1. tetragonal Mg₂Pd (101) surface in I4/mcm, 6.3 Å slab: DFT-HSE06 (remark: doubtful: it includes the strain energy of another functional's geometry) surface energy 1.03 J/m2
2. orthorhombic Cd₅S₃SeTe in Imm2: DFT-HSE06 formation energy -0.72 eV/atom